[ωB97M-V//r²SCAN+rVV10] ZrCl₄ on amorphous SiO₂ bearing 4.1 nm⁻² F, coverage 0.69 per nm², intact (remark: not checked against measurements; one small patch, and a learned potential made the glass; the surface is metastable, as it has a lower form): binding energy to the surface (negative if bound) = -0.68 eV